formula  symmetry  method  mean linear thermal expansion at 300 K by PBEsol [10⁻⁶/K]  mean linear thermal expansion from 300 to 1000 K by PBEsol [10⁻⁶/K]  mean Grüneisen parameter at 300 K by PBEsol
zinc-blende GeSi  F-43m  PBEsol, quasi-harmonic to first order  4.3  5.1  0.61